Simulation summary

Ti6Co4Si3Ge3 in Amm2 | DFT-r2SCAN | volume per atom: 13.9 Å³/atom
TaRu3 in Pm-3m | HISS | theoretical energy gap: 0.00 eV
AuAl3In2Se8 in P-4, at the lattice parameters of AgAl3In2Se8 | DFT-HSE06 | theoretical energy gap: 1.38 eV
molybdenum monoboride in I4_1/amd, +1% [001] uniaxial strain | PET-OMat-S (machine-learned potential) | strain energy: 1.160 meV/atom | uniaxial tensile stress (negative in compression): 3.517 GPa
Pt7Ni2 in P-31m, ferromagnetic (11-20) planes stacked antiferromagnetically | DFT-PBEsol | total magnetic moment per atom: 0.00 μB/atom
Ag7In in Fmmm | DFT-r2SCAN | Debye characteristic temperature from elastic data: 207.5 K
Na3LiO4 in Amm2 | r2SCAN+D4 (remark: doubtful: it relaxed to a cell whose proportions differ from the given one's by over 8%) | volume per atom: 13.1 Å³/atom
CoPd7 in Fm-3m | DFT-PBEsol | elastic modulus C44: 99.05 GPa | largest single-site spin moment (m_max): 2.173 Bohr magnetons | Voigt-Reuss-Hill Poisson ratio ν_VRH: 0.346 | polycrystalline longitudinal sound velocity: 5.034 km/s | polycrystalline transverse sound velocity: 2.445 km/s | Debye characteristic temperature from elastic data: 337.9 K
Rh7Al in Fm-3m | BEEF-vdW | B_0: 225 GPa
Hf2Ti2SnS10 in C2/m, at 4 gigapascals | CHGNet 0.3.0+D3(BJ) (machine-learned potential) | volume per atom: 18.8 Å³/atom
Fe6BSi2 in P-62m | PET-OMat-S (machine-learned potential) (remark: without LO-TO splitting) | highest Γ-point phonon frequency: 603 cm^-1
Rb2CdPbTe4 in P4/nbm | MS-B86bl (remark: doubtful: the gap is so narrow that the bands may be inverted) | hole conductivity effective mass (directional harmonic mean): 0.917 m0
Ge7Se6Te in C2/m, at 3 gigapascals | DFT-r2SCAN | lattice parameter a: 17.22 Å | cell length b: 3.954 Å | unit cell dimension c: 9.662 Å | ρ: 6.044 g/cm³ | mean nearest-neighbour (NN) spacing: 2.757 Å | shortest bond length from Se to its first coordination sphere: 2.734 Å
Nb2V2Si4As3P in I4mm | DFT-PBEsol | density of states within about 0.4 eV of the Fermi energy: 0.272 states/eV per atom | Hill-averaged shear modulus G_H: 109.8 GPa | VRH Young's modulus: 270.3 GPa | elastic modulus C11: 366.7 GPa | elastic modulus C12: 47.32 GPa | elastic modulus C13: 82.14 GPa
LaCuAl4Ge2 in R-3m | AM05 | theoretical energy gap: 0.00 eV
CuGa4MnSe8 in R3m, under biaxial strain of +4.5% in the (0001) plane, other dimensions fixed | DFT-HSE06 | density of states within about 0.4 eV of the Fermi energy: 0.150 states/eV per atom | spin polarization near the Fermi level: 88.45 % | largest single-site spin moment (m_max): 4.399 Bohr magnetons | strain energy: 40.21 meV/atom | average in-plane stress (tensile positive): 5.942 GPa
Ge3Sn3Si2 in Cm, +0.5% biaxial strain in the (001) plane | DFT-PBEsol | volume per atom: 26.2 Å³/atom
TaCoRu in P63/mmc | r2SCAN+rVV10 | density of states within about 0.2 eV of the Fermi energy: 0.600 states/eV per atom
Bi2YS4Cl in C2/m, at 1 GPa | PET-OMat-S (machine-learned potential) | volume per atom: 24.4 Å³/atom
NbMn2S6 in C2/m | rVV10 | lowest zone-center optical phonon frequency (negative if imaginary): -50.88 cm^-1
SrCoCuGe2 in I-4m2 | MACE-MPA-0 (machine-learned potential) (remark: without LO-TO splitting) | highest Γ-point phonon frequency: 220 cm^-1
K4NiPdSe4 in C2/m | DFT-PBEsol | E_form: -0.85 eV atom⁻¹
Mn2FeAl3 in P4/mmm, +1% (001) biaxial strain | SOGGA | theoretical energy gap: 0.00 eV
PtPd2Ni4 in R3m, ferromagnetic order | DFT-r2SCAN | total magnetic moment per atom: 0.58 μB/atom